Calculated properties

At the optB88-vdW level, an isolated sheet of tetragonal SrBiS2F (No. 129) (1 layer thick) shows an ionization energy of 5.44 eV.
According to PBEsol, the (001) surface of diamond cubic Si (Fd-3m) (5.4 Å film, hydrogen-capped) has a surface formation energy with respect to the bulk and H2 molecules of 0.488 J/m2.